DFT results

Calculations on the point defect Vac(O)^{0} in niobium monoxide (#221) (24-atom cell, O-rich) with DFT (r2SCAN) yield an E_form of 6.3 eV. Calculations on 4H-silicon carbide with hybrid DFT (HSE06) yield a theoretical smallest valence-to-conduction band gap at the same k-point of 4.400 eV. In the lab, SiC (cubic, F-43m) shows a smallest direct gap of 6.0 eV (300 K). Calculations on Na2SnSe3 (#2) with MACE-MPA-0 (machine-learned potential) yield a mean atomic volume of 29 Å³/atom. With DFT (PBE), we obtain for the (110) surface of disilicon dinitride oxide (#36) (4.7 Å film) a surface formation energy of 1.8 J/m². Calculations on C substituting for N (next to 6 Mo) in Mo3CrN4 (P-6m2) (1 in 16) with DFT (PBE) (remark: doubtful) yield a length of lattice vector a of 2.824 Å, a unit cell dimension c of 11.15 Å, an average distance from the impurity site to the 6 nearest atoms of 2.162 Å and a relative change in mean atomic volume of 0.233 %. Calculations on the point defect Ag(Pt) in PtCuAl3 (#156) (under +2% of biaxial strain in the (0001) plane, 1 in 9) with DFT (PBEsol) (remark: doubtful: it includes the strain energy of another functional's geometry) yield a substitution energy E_sub of 2.6 eV. Calculations on the point defect Vac(Hf)^{0} in 1T-hafnium diselenide (#164) (27-atom cell) with PBE+D3(BJ) yield an average outward relaxation of the first-neighbor shell around the defect of 0.064 Å and a maximum displacement of a host atom from its unrelaxed position of 0.067 Å. With hybrid DFT (HSE06), we obtain for ordered BiSbSe1.5Te1.5 (#8) a theoretical maximum gap around the Fermi energy of 0.543 eV and a theoretical electronic gap between occupied and empty levels of 0.543 eV. Calculations on YMn6SnGe5 (#187) with DFT (PBE) yield a theoretical electronic band gap of 0.0 eV. Calculations on the (100) surface of cobalt monophosphide (#62) (7.5 Å film) with DFT (r2SCAN) yield a mean density of states in a window of roughly ±0.2 eV centred on EF of 0.528 states/eV per atom. Calculations on the (10-10) surface of ordered Cs0.5Rb0.5Cl (#164) (8.0 Å film) with DFT (PBE) yield an E_vac − E_VBM of 6.2 eV. Calculations on TiVCo6N2 (Fm-3m) with DFT (PBE) (remark: doubtful: it includes the strain energy of another functional's geometry) yield a formation enthalpy of 0.0 eV per atom. With DFT (PBEsol), we obtain for ZnNi3TiSiO8 (#160) a density ρ of 5.400 g/cm³, a mean nearest-neighbour distance of 1.826 Å, a length of lattice vector a of 5.785 Å, a unit cell dimension c of 14.18 Å, an avg. distance from Ni to its 6 NNs of 2.052 Å and an avg. distance from Zn to its 6 NNs of 2.080 Å. With DFT (PBEsol), we obtain for the point defect Fe(Co)^{0} in full-Heusler Co2FeSi (32-atom cell, from the pure elements) an E_form of -0.2 eV. Calculations on the (001) surface of scheelite-type CaMoO4 (I41/a) (11.6 Å film) with HSE06@PBE yield a CBM depth below vacuum of 3.5 eV. Calculations on the (11-20) surface of ZnTlGaO4 (#160) (6.8 Å film) with SevenNet-0+D3(BJ) (machine-learned potential) yield a surface formation energy of 1.0 J/m².